Calculated properties

Compound & Symmetry & Theory & Remark & Result \\
\hline
Pd$_2$LaMg$_2$ & I4/mmm, No. 139 & PET-OMat-S (machine-learned potential) & - & polycrystalline shear modulus in the Voigt-Reuss-Hill approximation 15.40 GPa; Hill-averaged Young's modulus 42.95 GPa; C$_{11}$ 79.18 GPa; C$_{12}$ 60.16 GPa; C$_{13}$ 56.73 GPa; C$_{33}$ 108.7 GPa \\
Cu$_4$AgTa & F$\bar{4}$3m, No. 216 & EAM (force field) & - & polycrystalline shear modulus in the Voigt-Reuss-Hill approximation 52.09 GPa; Hill-averaged Young's modulus 137.5 GPa; C$_{11}$ 176.3 GPa; C$_{12}$ 102.3 GPa; C$_{44}$ 65.54 GPa; Voigt-Reuss-Hill Poisson ratio ν$_{VRH}$ 0.320 \\
Ti$_2$SnBa$_3$O$_9$ & P$\bar{3}$m1, No. 164 & rigid-ion Morse (force field) & - & polycrystalline shear modulus in the Voigt-Reuss-Hill approximation 88.31 GPa; Hill-averaged Young's modulus 223.7 GPa; C$_{11}$ 296.7 GPa; C$_{12}$ 101.3 GPa; C$_{13}$ 80.86 GPa; C$_{33}$ 317.9 GPa \\
HfZrTa2N2 & Imma & PET-OMat-S (machine-learned potential) & - & polycrystalline shear modulus in the Voigt-Reuss-Hill approximation 101.6 GPa; Hill-averaged Young's modulus 261.8 GPa; maximum zone-centre phonon frequency ω$_{max}$ of the modelled cell 559.5 cm⁻¹; excess enthalpy over a mechanical mixture of P4/nmm ZrTaN and P4/nmm HfTaN 1.170 meV/atom; Voigt-Reuss-Hill Poisson ratio ν$_{VRH}$ 0.289; longitudinal acoustic velocity (polycrystalline average) 5.192 km/s \\
TaW$_3$ & Pm$\bar{3}$n, No. 223 & PET-OMAD-S (machine-learned potential) & - & polycrystalline shear modulus in the Voigt-Reuss-Hill approximation 112.4 GPa; Hill-averaged Young's modulus 295.6 GPa; C$_{11}$ 488.6 GPa; C$_{12}$ 155.9 GPa; C$_{44}$ 85.99 GPa; Voigt-Reuss-Hill Poisson ratio ν$_{VRH}$ 0.315 \\
HgCdSSe & P3m1, No. 156 & PET-OMat-S (machine-learned potential) & - & polycrystalline shear modulus in the Voigt-Reuss-Hill approximation 15.39 GPa; Hill-averaged Young's modulus 41.53 GPa; C$_{11}$ 66.92 GPa; C$_{12}$ 37.83 GPa; C$_{13}$ 31.80 GPa; C$_{33}$ 76.89 GPa \\
Nb$_3$TaC$_2$As$_2$ & P3m1, No. 156 & PET-OMat-S (machine-learned potential) & - & polycrystalline shear modulus in the Voigt-Reuss-Hill approximation 126.9 GPa; Hill-averaged Young's modulus 314.8 GPa; C$_{11}$ 325.8 GPa; C$_{12}$ 109.7 GPa; C$_{13}$ 141.1 GPa; C$_{33}$ 403.3 GPa \\
GaMnTi & I4mm, No. 107 & r2SCAN & - & polycrystalline shear modulus in the Voigt-Reuss-Hill approximation 91.80 GPa; Hill-averaged Young's modulus 233.4 GPa; C$_{11}$ 288.2 GPa; C$_{12}$ 112.6 GPa; C$_{13}$ 126.8 GPa \\
Pt$_2$Nb$_3$Ta$_3$ & R32, No. 155 & SevenNet-0 (machine-learned potential) & - & polycrystalline shear modulus in the Voigt-Reuss-Hill approximation 37.33 GPa; Hill-averaged Young's modulus 105.5 GPa; C$_{11}$ 248.2 GPa; C$_{12}$ 172.1 GPa; C$_{13}$ 182.1 GPa; C$_{33}$ 237.2 GPa \\
AuNiTa$_2$ & P4mm, No. 99 & SevenNet-0 (machine-learned potential) & doubtful: it relaxed to a cell whose proportions differ from the given one's by over 8% & polycrystalline shear modulus in the Voigt-Reuss-Hill approximation 26.06 GPa; Hill-averaged Young's modulus 74.97 GPa; C$_{11}$ 221.1 GPa; C$_{12}$ 205.5 GPa; C$_{13}$ 190.5 GPa; C$_{33}$ 219.2 GPa \\
Cs$_3$TeO$_4$H & P$\bar{4}$3m, No. 215 & MACE-MPA-0 (machine-learned potential) & - & polycrystalline shear modulus in the Voigt-Reuss-Hill approximation 8.56 GPa; Hill-averaged Young's modulus 22.13 GPa; C$_{11}$ 29.27 GPa; C$_{12}$ 12.07 GPa; C$_{44}$ 8.53 GPa; Voigt-Reuss-Hill Poisson ratio ν$_{VRH}$ 0.293 \\
V$_3$Ti & P4/nmm, No. 129 & PET-MAD-S 1.6 (machine-learned potential) & - & polycrystalline shear modulus in the Voigt-Reuss-Hill approximation 23.33 GPa; Hill-averaged Young's modulus 65.48 GPa; C$_{11}$ 180.4 GPa; C$_{12}$ 80.09 GPa; C$_{13}$ 84.15 GPa; C$_{33}$ 161.7 GPa \\
InYO$_2$S & P4mm, No. 99 & PBEsol & - & polycrystalline shear modulus in the Voigt-Reuss-Hill approximation 37.99 GPa; Hill-averaged Young's modulus 100.7 GPa; C$_{11}$ 167.2 GPa; C$_{12}$ 76.69 GPa; C$_{13}$ 53.27 GPa \\
AlGa$_2$B$_3$N$_2$P$_4$ & Cm, No. 8 & PET-MAD-S 1.6 (machine-learned potential) & - & polycrystalline shear modulus in the Voigt-Reuss-Hill approximation 89.41 GPa; Hill-averaged Young's modulus 220.7 GPa; Voigt-Reuss-Hill Poisson ratio ν$_{VRH}$ 0.234; longitudinal acoustic velocity (polycrystalline average) 8.328 km/s; polycrystalline shear wave velocity 4.907 km/s; Debye temperature (elastic) 687.3 K \\
AgSr$_2$O$_2$Cl & R$\bar{3}$m, No. 166 & PBEsol & - & polycrystalline shear modulus in the Voigt-Reuss-Hill approximation 18.46 GPa; Hill-averaged Young's modulus 49.81 GPa; C$_{11}$ 85.34 GPa; C$_{12}$ 45.30 GPa; C$_{13}$ 36.87 GPa \\
Zr$_2$SrBaO$_6$ & R3, No. 146 & MACE-MPA-0 (machine-learned potential) & - & polycrystalline shear modulus in the Voigt-Reuss-Hill approximation 44.56 GPa; Hill-averaged Young's modulus 117.0 GPa; maximum zone-centre phonon frequency ω$_{max}$ of the modelled cell 617.2 cm⁻¹; excess enthalpy over a mechanical mixture of R$\bar{3}$ SrZrO$_3$ and R$\bar{3}$ BaZrO$_3$ 1.664 meV/atom; Voigt-Reuss-Hill Poisson ratio ν$_{VRH}$ 0.313; longitudinal acoustic velocity (polycrystalline average) 5.632 km/s \\